Simulation summary

According to DFT (PBEsol), a thin (001)-oriented layer of magnesium hafnium nitride (MgHf4N5) (~9 Å thick ({100} of the parent cubic lattice), outermost Mg replaced by Zn) has a mean distance to the closest neighbouring atom of 2.152 Å, an out-of-plane distance between the outermost atoms of 6.800 Å and a nearest-neighbour distance from a substitution site to the rest of the slab of 2.210 Å.

At the r2SCAN meta-GGA level, a (010)-oriented surface of calcium zirconium nitride (CaZr5N6) (No. 12) (14.6 Å thick) shows a mean distance to the closest neighbouring atom of 2.224 Å, a separation of the film's two opposite outermost atomic planes of 12.96 Å and a separation of the closest pair of atoms of 2.114 Å.

According to HSE06 hybrid DFT, a (010)-oriented surface of scandium lead bismuth oxide (ScPb2BiO6) (No. 14) (8.8 Å thick) has a mean distance to the closest neighbouring atom of 2.095 Å, a separation of the film's two opposite outermost atomic planes of 8.729 Å and a separation of the closest pair of atoms of 1.957 Å.

At the DFT (PBEsol) level, a (101)-oriented surface of Ti6CSb2 (No. 225) (14.3 Å thick) shows a mean distance to the closest neighbouring atom of 2.266 Å, a separation of the film's two opposite outermost atomic planes of 12.34 Å and a separation of the closest pair of atoms of 2.030 Å.

According to DFT (PBEsol), a (10-10)-oriented surface of intermetallic Fe2CoNi3 (No. 164) (6.4 Å thick) has a mean distance to the closest neighbouring atom of 2.396 Å, a separation of the film's two opposite outermost atomic planes of 5.526 Å and a separation of the closest pair of atoms of 2.374 Å.

At the r2SCAN+D3(BJ) level, a two-dimensional (2D) nanosheet of tin platinum sulfide (Sn2PtS6) (No. 12) (2L) shows a mean distance to the closest neighbouring atom of 2.464 Å, an out-of-plane distance between the outermost atoms of 8.788 Å and an average interlayer spacing of 5.797 Å.

According to HSE06 hybrid DFT, the (010) surface of InAl3Sb4 (Cm) (11.1 Å film) has a mean distance to the closest neighbouring atom of 2.676 Å, a separation of the film's two opposite outermost atomic planes of 9.629 Å and a separation of the closest pair of atoms of 2.629 Å.

According to r2SCAN meta-GGA, a (110)-oriented surface of intermetallic Au2Cu3 (No. 71) (8.6 Å thick) has a mean distance to the closest neighbouring atom of 2.539 Å, a separation of the film's two opposite outermost atomic planes of 6.590 Å and a separation of the closest pair of atoms of 2.482 Å.

At the DFT (PBEsol) level, a (110)-oriented surface of intermetallic Mg3Gd2Ni2 (No. 65) (11.4 Å thick) shows a mean distance to the closest neighbouring atom of 2.701 Å, a separation of the film's two opposite outermost atomic planes of 10.78 Å and a separation of the closest pair of atoms of 2.390 Å.

At the r2SCAN meta-GGA level, a (110)-oriented surface of B1 cerium mononitride (3.5 Å thick) shows a mean distance to the closest neighbouring atom of 2.195 Å, a separation of the film's two opposite outermost atomic planes of 1.856 Å and a separation of the closest pair of atoms of 2.195 Å.

According to r2SCAN meta-GGA, the (11-20) surface of W2TiSiC4 (P3m1) (6.4 Å film) (remark: doubtful: the cells may differ in a second way, such as a distortion that only some of them made, so their differences needn't come from the stated change) has a mean distance to the closest neighbouring atom of 1.933 Å, a separation of the film's two opposite outermost atomic planes of 5.080 Å and a separation of the closest pair of atoms of 1.797 Å.

At the rVV10 level, a two-dimensional (2D) nanosheet of CuAsO2 (No. 2) (2L) shows a mean distance to the closest neighbouring atom of 1.844 Å, an out-of-plane distance between the outermost atoms of 5.414 Å and an average interlayer spacing of 3.846 Å.